First-principles data

r2SCAN-D4//ωB97X-D3(BJ) predicts that the gas-phase dissociative ionization e⁻ + TiCl3(acac) → TiCl3⁺ + acac + 2 e⁻ (acac: acetylacetonato) (remark: not checked against measurements) has a thermochemical threshold at 0 K of 12.74 eV.
ωB97M-V//ωB97X-D3(BJ) gives the gas-phase ion-pair formation e⁻ + TiCl3(NHtBu) → TiCl3⁻ + NHtBu⁺ (rearranged) + e⁻ (remark: not checked against measurements) a thermochemical threshold at 0 K of 5.89 eV.
CCSD(T)//ωB97X-D3(BJ) gives the gas-phase dissociative electron attachment e⁻ + SiCl2(NCMe) → SiCl(NCMe) + Cl⁻ (NCMe: acetonitrile) (remark: not checked against measurements) a thermochemical threshold at 0 K of 0.62 eV.
PBE0-D3(BJ)//ωB97X-D3(BJ) gives the reaction CH2ClBr(g) + e⁻ → CH2Br⁺(g) + Cl(g) + 2e⁻ a thermochemical threshold at 0 K of 12.05 eV.
r2SCAN-D4//ωB97X-D3(BJ) gives the process SeO2Br(g) + e⁻ → SeO2(g) + Br⁺(g) + 2e⁻ (remark: not checked against measurements) a thermochemical threshold at 0 K of 12.36 eV.
PBE0-D3(BJ)//ωB97X-D3(BJ) gives the gas-phase dissociative ionization e⁻ + SeH(NMe2) → SeH⁺ + NMe2 + 2 e⁻ (remark: not checked against measurements) a thermochemical threshold at 0 K of 11.73 eV.
B2GP-PLYP-D3(BJ)//ωB97X-D3(BJ) predicts that the gas-phase ion-pair formation e⁻ + CF3OO → CF3⁺ + O2⁻ + e⁻ (parent molecule: trifluoromethylperoxyl radical) (remark: not checked against measurements) has a thermochemical threshold at 0 K of 10.18 eV.
B2GP-PLYP-D3(BJ)//ωB97X-D3(BJ) gives the gas-phase dissociative electron attachment e⁻ + AsH2Cl → AsHCl + H⁻ (remark: not checked against measurements) a thermochemical threshold at 0 K of 2.34 eV.